First-principles data

Within PET-OMat-S (machine-learned potential), a Ta2CAl(11-20) slab (space group R-3m, #166) (thickness t = 9.2 Å) is found to have a surface energy of 2.45 J/m2.
a BaPbSn2O6(100) slab (space group I-42m, #121) (thickness t = 11.7 Å) was studied in GGA-PBE, where its ionization potential equals 5.77 eV.
Within r²SCAN, CsRb6Na5O12 (space group Pmm2, #25) (remark: doubtful: the cell and its end members may not have kept one structure) is found to have an energy of mixing from CsRbO2 and RbNaO2 in the Pmmn structure of 26.52 meV/atom.
Within GGA-PBEsol, a CoCuO4(100) slab (space group Cmmm, #65) (thickness t = 12.1 Å) is found to have a surface energy of 0.93 J/m2.
Ge substituting for As in Al3P2As (space group P3m1) (1 in 4) was studied in r2SCAN+D3(BJ)-ATM (remark: doubtful: the moment doesn't fit the electron count, so bands are partly filled on this k-mesh), where its net spin moment of the cell equals 0.556 μB and its largest spin moment on one atom equals 0.104 μB.
a face-centered cubic hafnium(110) slab (thickness t = 4.7 Å) was studied in GGA-PBEsol, where its surface energy equals 1.94 J/m2.
Within rVV10, a sheet of tetragonal BiOBr (space group P4/nmm) (1 layer) is found to have a formation energy of -1.32 eV/atom.
A sheet of BaSnPCl (space group R3m) (1 layer) was studied in rev-vdW-DF2 (remark: doubtful), where its ionization potential equals 5.04 eV.